DFT results

formula	case	theory	remark	result
Ge(001)-(2×1) with no spectator adsorbates around the reaction site	reaction SiCl2* → SiCl* + Cl* (decomposition of an adsorbed fragment; the group's Cl moves to a surface Ge atom that is bonded to its site) bridging neighbouring atoms of two dimers in one row (Ge and Ge), 2.56 nm² surface cell	RPBE//r2SCAN+rVV10	r2SCAN+rVV10 missed its lab check on barriers	activation barrier 0.60 eV; reverse barrier 0.45 eV
hydrogen-terminated Si(001)-2×1 surface with SB steps in the rebonded configuration	reaction SiCl2(g) + H* → SiHCl2* (insertion in a surface bond) at a surface Si atom that is rebonded to a step, 4.73 nm² surface cell	ωB97M-V//r2SCAN+rVV10 with a CCSD(T) cluster correction	not checked against measurements	activation barrier (from the adsorbed state) 0.81 eV; transition-state energy (relative to the separated reactants) 0.22 eV; reverse barrier 2.21 eV; overall barrier (largest rise from any state to a later one) 0.81 eV
Si(001)-(2×1) with its surface layer replaced by Ge, otherwise H-covered	reaction SiH2* → Si* + H2(g) (elimination from an adsorbed fragment; the group's H leaves with one of its own H atoms) bridging neighbouring atoms of two dimers in one row (Ge and Ge), 2.36 nm² surface cell	rev-vdW-DF2//r2SCAN+rVV10	not checked against measurements	activation barrier 1.86 eV; reverse barrier (from the adsorbed products) 0.88 eV
α-cristobalite SiO2(101) surface with a coverage of 4.9 F/nm²	etch step (*O)SiF3 + HF(g) + H2O(g) → *OH + H2O(g) + SiF4(g) (HF breaking the last Si-O back bond, with H2O as the proton's relay; once the site has reacted with 2 HF), 1.63 nm² surface cell	HSE06-D3(BJ)//r2SCAN+rVV10 with a ωB97M-V cluster correction	r2SCAN+rVV10 missed its lab check on barriers; a higher saddle may lie on the way; the saddle covers only a later part of the step	activation barrier (from the adsorbed state) 0.73 eV; transition-state energy (relative to the separated reactants) -0.25 eV; overall barrier (largest rise from any state to a later one, desorption included) 0.88 eV